With PBEsol, we obtain for GeSi2O6 (space group No. 5) (-0.8% uniaxial strain parallel to [001]) a longest distance from Si to its first shell of neighbours of 1.641 Å and a mean transverse strain of 0.188 %. Calculations on FeB-type titanium monosilicide (space group No. 62) with PBEsol yield a longest distance from Si to its first shell of neighbours of 2.741 Å.